Simulation summary

Formula  Case  Method  Remark  Activation barrier from the adsorbed reactant [eV]
reaction Rh(CH2CHCHCH2)(Cp)* → Rh(cyclo[CCHCHCHCH])(CH2CHCHCH2)* + H* on Rh(111) precovered with 1.9 (Cp) per nm²  lateral cell area: 1.57 nm²  rev-vdW-DF2  this method missed its lab check on clean surfaces' barriers; an adsorbate's ring lies on the surface, and has nearly left its metal; an adsorbed state may be short-lived  0.51
reaction Zr(CH3)Cp2* → ZrCp2* + CH3* on Al-terminated D023-ZrAl3(110)  -  rev-vdW-DF2  this method missed its lab check  0.48